First-principles data

rhombohedral antimony (0001), film 11.1 angstroms in thickness by PBE → surface energy per unit area 0.16 J m⁻²
FeNiB2 (space group Amm2), (110) surface, 6.2 Å film by RPBE (remark: doubtful: it includes the strain energy of another functional's geometry) → surface energy per unit area 1.89 J m⁻²
ZrTi2 (11-20) (space group No. 187), film 11.7 angstroms in thickness by r2SCAN → surface energy per unit area 2.05 J m⁻²
lithium fluoride (LiF), (001) slab, film 10.0 angstroms in thickness by PBEsol → surface energy per unit area 0.35 J m⁻²; vs experiment: LiF (Fm-3m): surface energy = 0.34 J/m² (single crystal)
lanthanum aluminum germanide (LaAlGe) (space group No. 109), (110) slab, film 4.6 angstroms in thickness by MACE-MPA-0 (machine-learned potential) → surface energy per unit area 0.92 J m⁻²
WCu (space group Cmme), (110) surface, 10.2 Å film by PBE (remark: doubtful: it includes the strain energy of another functional's geometry) → surface energy per unit area 2.43 J m⁻²
NaInSe2 (11-20) (space group No. 166), film 7.9 angstroms in thickness by MACE-MPA-0 (machine-learned potential) → surface energy per unit area 0.26 J m⁻²
α-germanium telluride (11-20), film 6.3 angstroms in thickness by r2SCAN → surface energy per unit area 0.37 J m⁻²
rutile GeO2 (space group P42/mnm), (100) surface, 17.7 Å film by rigid-ion Morse (force field) → surface energy per unit area 2.10 J m⁻²
Ir2B3 (space group C2/m), (100) surface, 15.7 Å film by r2SCAN (remark: doubtful: it includes the strain energy of another functional's geometry) → surface energy per unit area 1.30 J m⁻²
Mn2FeGe (space group Ama2), (100) surface, 6.2 Å film by PBEsol (remark: doubtful) → surface energy per unit area 2.06 J m⁻²
HfMg (11-20) (space group No. 187), film 7.6 angstroms in thickness by PBE → surface energy per unit area 1.32 J m⁻²
TiNiSi2 (100) (space group No. 31), film 9.5 angstroms in thickness by r2SCAN (remark: doubtful: it includes the strain energy of another functional's geometry) → surface energy per unit area 1.43 J m⁻²
orthorhombic tridymite (silica) (space group No. 20), (110) slab, film 4.4 angstroms in thickness by PBE → surface energy per unit area 0.51 J m⁻²; vs experiment: SiO2 (phase not stated): mean surface energy = 0.287 J/m² (surface free energy in vacuo)
InAlSb2 (space group P3m1), (11-20) surface, 4.5 Å film by PBE → surface energy per unit area 0.34 J m⁻²
NbWMo2 (010) (space group No. 35), film 9.1 angstroms in thickness by WC (remark: doubtful: it includes the strain energy of another functional's geometry) → surface energy per unit area 3.16 J m⁻²
body-centered cubic gold (110), film 6.9 angstroms in thickness by r2SCAN (remark: doubtful: it includes the strain energy of another functional's geometry) → surface energy per unit area 0.85 J m⁻²; vs experiment: Au (fcc, Fm-3m): mean surface energy = 1.4 J/m²
BiSbSe3 (100) (space group No. 62), film 17.4 angstroms in thickness by PBEsol+D3(BJ) (remark: doubtful: it includes the strain energy of another functional's geometry) → surface energy per unit area 0.44 J m⁻²
In4AlGaAs6 (010) (space group No. 8), film 18.9 angstroms in thickness by PBE+D3(BJ) (remark: doubtful: it includes the strain energy of another functional's geometry) → surface energy per unit area 0.70 J m⁻²
chalcopyrite magnesium silicon arsenide (110) (space group No. 122), film 8.4 angstroms in thickness by r2SCAN (remark: doubtful: it includes the strain energy of another functional's geometry) → surface energy per unit area 0.75 J m⁻²
ordered HgS0.5Te0.5 (11-20) (space group No. 160), film 8.8 angstroms in thickness by SevenNet-0 (machine-learned potential) → surface energy per unit area 0.01 J m⁻²
Co6Cu (11-20) (space group No. 166), film 6.1 angstroms in thickness by PBEsol → surface energy per unit area 2.77 J m⁻²
Cd2Be2S3Te (11-20) (space group No. 156), film 3.9 angstroms in thickness by PBE → surface energy per unit area -0.07 J m⁻²
TiNiGe2 (100) (space group No. 31), film 7.7 angstroms in thickness by PBE (remark: doubtful: it includes the strain energy of another functional's geometry) → surface energy per unit area 0.99 J m⁻²